Simulation summary

crystal, symmetry, case, functional, remark, energy of formation [eV]
PdAu, "R-3m, rhombohedral", "neutral Au vacancy, 32-atom cell, Pd-rich growth conditions", DFT (LDA), doubtful, 1.28